DFT results

[vdW-DF-cx] PbO2 in P-3m1: E_form = -0.8 eV/atom [observed: PbO2 (plattnerite, P42/mnm): formation enthalpy = -277.4 kJ/mol (298.15 K)]